Cd4RbP2As (R-3m), neutral vacancy on the Rb sublattice, 32-atom supercell / HSE06 / calculated largest energy gap near the Fermi level 0.540 eV / calculated gap between the highest occupied and lowest unoccupied levels 0.000 eV
PtSnSe4, Al-on-Sn substitution in a sheet, 25% Al doping / r2SCAN / calculated largest energy gap near the Fermi level 1.011 eV / calculated gap between the highest occupied and lowest unoccupied levels 0.000 eV